Computed values

orthorhombic Au2 O10 Se3 in Cmc2_1, Sr_Au defect; r²SCAN+rVV10 with HSE06 band edges (remark: further charges may be stable); unpaired electrons (charge 0): 1; unpaired electrons (charge -1): 0.00
alpha-Al2O3 in R-3c, B_Al defect; r²SCAN with HSE06 band edges; unpaired electrons (charge +1): 1; unpaired electrons (charge 0): 0.00; unpaired electrons (charge -1): 1; unpaired electrons (charge -2): 0.00
triclinic Bi6 O20 P4 Sr1 in P-1, Cl_O defect, site 2i at 0.32 0.91 0.9; r²SCAN with HSE06 band edges; unpaired electrons (charge +1): 0.00; unpaired electrons (charge 0): 1; unpaired electrons (charge -1): 0.00
orthorhombic Sc2Mo3O12, substitutional vanadium on the Sc site; r²SCAN with HSE06 band edges (remark: further charges may be stable); unpaired electrons (charge +2): 0.00; unpaired electrons (charge +1): 1; unpaired electrons (charge 0): 2; unpaired electrons (charge -1): 3